r2SCAN predicts that K2Li2SnTe4 (space group Fmm2) has a lattice parameter along the a axis of 12.37 Å, a lattice parameter b of 12.51 Å, a cell parameter along the c axis of 7.506 Å, a mass density of 4.125 g/cc, a mean NN distance of 2.962 Å and a shortest Sn nearest-neighbour distance of 2.765 Å.